## AlOs in Pm3̄m, vacancy-mediated migration of La, begun from La on an Os site and an Os vacancy, lowest pair configuration with La relocated to an Al site
RPBE on r2SCAN geometries results
remark: not checked against measurements; an upper bound; activation energies built on it missed their lab check
3D migration barrier: 2.82 eV
energy of the highest solute–vacancy exchange transition state above the lowest-energy solute–vacancy pair: 0.86 eV

## molybdenum monocarbide (MoC) in P6̄m2, vacancy-mediated migration of Pd, replacing molybdenum, with a molybdenum-site vacancy as its partner
optB86b-vdW on r2SCAN geometries results
remark: not checked against measurements; activation energies built on it missed their lab check
in-plane migration barrier, (001) plane: 3.29 eV
upper bound on the migration barrier for three-dimensional diffusion: 3.56 eV
energy of the highest solute–vacancy exchange transition state above the lowest-energy solute–vacancy pair: 2.98 eV

## theta-aluminium oxide, Pd diffusing interstitially, path: the lowest for long-range travel along one line, charge 0
HSE06 results
remark: not checked against measurements
E_m: 0.26 eV
migration volume (positive if pressure raises the barrier): -1.2 Å3
dE_m/dε for in-plane biaxial strain, (001) plane (ε > 0 in tension): 11 meV/%
strain coefficient of the migration energy under uniaxial tension along [100]: -4 meV/%

## RuSi in Pm-3m, Rh migration by the vacancy mechanism, on Ru's site, paired with a vacancy of Ru
r2SCAN results
remark: not checked against measurements; an upper bound; sensitive to the numerical settings; activation energies built on it missed their lab check
3D migration barrier: 4.27 eV
energy of the highest solute–vacancy exchange transition state above the lowest-energy solute–vacancy pair: 3.21 eV

## diffusion of the Al self-interstitial along the coincidence interface of RuAl(110) with Si-terminated 3C-SiC(111), 13:20 supercell match, relative rotation 16.1°, with the strain (0.8% and -1.3%) applied to SiC
PBEsol results
remark: the same calculation in r2SCAN missed its lab check; an idealized interface; the defect's lowest form includes an antisite, and might come apart; a path might leave an antisite behind
[001] migration barrier: 2.53 eV
[11̄0] migration barrier: 2.53 eV
lowest-direction migration energy relative to bulk: 2.20 eV
migration barrier in the easiest direction minus the bulk's, plus the segregation energy: -1.28 eV

## cubic scandium(III) oxide in Ia3̄, vacancy-assisted diffusion of substitutional F on O sites, path: the lowest for long-range travel, charge +1
PBEsol results
remark: not checked against measurements
E_m: 2.02 eV

## zirconium boride (ZrB₂) in P6/mmm, Ir diffusing interstitially
optB86b-vdW on r2SCAN geometries results
remark: not checked against measurements
in-plane migration barrier, (001) plane: 3.63 eV
upper bound on the migration barrier for three-dimensional diffusion: 4.07 eV
ΔE (true interstitial − most stable form, on a host atom's site): 3.39 eV
migration barrier for purely interstitial diffusion, without occupying a host lattice site: 0.52 eV

## elemental tantalum (Ta) in P4₂/mnm, Ni diffusing interstitially
r2SCAN results
remark: not checked against measurements; a lower path may be missing; activation energies built on it missed their lab check
migration barrier E_m (∥ [001]): 1.07 eV
upper bound on the migration barrier for three-dimensional diffusion: 1.12 eV